DFT results

Calculations on Ti6NO in P-31c with GGA-PBEsol yield a bulk modulus of 163 GPa. Calculations on a nanosheet of monoclinic Pt3SeS5 in Cm, No. 8 (1L nanosheet) with HSE06+D3 yield a mean nearest-neighbour (NN) spacing of 2.381 Å, a height difference Δz between the highest and lowest atoms of 2.640 Å, a lattice parameter a of 3.536 Å and a b lattice parameter of 18.38 Å. Calculations on Ag6SnSb in P-6m2 with MACE-MPA-0 (machine-learned potential) yield a mean atomic volume of 20 Å³/atom. Calculations on the (111) surface of ZrCd3 in Pm-3m (12.5 Å film) with r2SCAN meta-GGA yield a mean nearest-neighbour (NN) spacing of 3.043 Å, a slab thickness d between the centres of the outermost atoms of 10.13 Å and a minimum nearest-neighbour distance of 3.012 Å. With r2SCAN meta-GGA, we obtain for monoclinic Sr4Ni4Sn2SiGe5 in Cm, No. 8 an average distance from Si to its 3 nearest neighbors of 2.422 Å and an average distance from Ge to its 3 nearest neighbors of 2.482 Å. Calculations on hexagonal Ti3Ir2Zn3 in P-62m, No. 189 with mBEEF yield a near-Fermi-level density of states (DOS, window half-width ≈ 0.4 eV) of 0.607 states/eV per atom. With rev-vdW-DF2, we obtain for a sheet of AgGaP2Se6 in P-31c (1 layer) an electron affinity of 4.7 eV. With DFT-LDA, we obtain for triclinic La3Y6In9Bi2Te16 in P1, No. 1 (two solute atoms far from each other) (remark: doubtful: it includes the strain energy of another functional's geometry) a binding energy Eb of the defect pair (negative for attraction) of 0.228 eV.